compound & space group & system & functional & result \\
\hline
VCu$_{2}$KO$_{4}$ & I$\bar{4}$2m, no. 121 & - & r²SCAN+rVV10 & heat of formation -1.71 eV atom⁻¹ \\
Ga$_{3}$In$_{2}$As$_{4}$Sb & Cm, no. 8 & - & MACE-MPA-0 (machine-learned potential) & Hill-averaged shear modulus G$_{H}$ 24.66 GPa; VRH Young's modulus 63.92 GPa; Poisson's ratio (Voigt–Reuss–Hill average) 0.296; theoretical Vickers hardness (H$_{v}$, empirical model) 3.723 GPa; isotropic aggregate V$_{P}$ 4.028 km s⁻¹; v$_{t}$ (polycrystal) 2.167 km s⁻¹ \\
Ga$_{3}$InTe$_{3}$Se & P3m1, no. 156 & under biaxial strain of +0.75% in the (0001) plane & PET-OMat-S+D3(BJ) (machine-learned potential) & average volume per atom 30.1 A^3/atom \\
Sn$_{2}$HfSe$_{6}$ & R$\bar{3}$, no. 148 & +3.6% [11$\bar{2}$0] uniaxial strain, lateral dimensions fixed & r²SCAN+D3(BJ) & lowest Γ-point phonon frequency excluding acoustic modes (imaginary reported as negative) 26.08 cm⁻¹ \\